Simulation summary

compound	space group	theory	result
hexagonal Fe2(SeO3)3 (ferric selenite)	P63/m	r²SCAN+U	pressure coefficient of the band gap dE_g/dP 19.9 meV/GPa; calculated volumetric deformation potential of the energy gap -0.58 eV; calculated direct-gap volume deformation potential aV -0.12 eV; d ln μ/d ln V of the magnetic moment μ 0.00; bulk modulus 29.2 GPa
tetragonal CdHgSe2	I-42d	r²SCAN+rVV10	pressure coefficient of the band gap dE_g/dP 32.1 meV/GPa; calculated volumetric deformation potential of the energy gap -1.72 eV; calculated direct-gap volume deformation potential aV -1.72 eV; bulk modulus 53.8 GPa